GGA-PBEsol predicts that trigonal Al₂As₃In₄Sb₃ in P3m1, No. 156 has a B0 of 51 GPa.